Calculations on interstitial carbon near the 4H-SiC(11-20)/SiO2 interface (6.4 Å into the 4H-SiC from interface 1, bonded to 1 C + 2 Si at charge +2, bonded to 1 C + 3 Si at charge -2) with TASK (remark: one site in one model; the same calculation in HSE06 missed its lab check) yield an E(+2/+1) − EV in terms of the 4H-SiC valence band edge of 0.81 eV, an E(+1/0) − EV in terms of the 4H-SiC valence band edge of 1.33 eV, an E(0/-1) − EV in terms of the 4H-SiC valence band edge of 2.11 eV and an E(-1/-2) − EV in terms of the 4H-SiC valence band edge of 2.44 eV.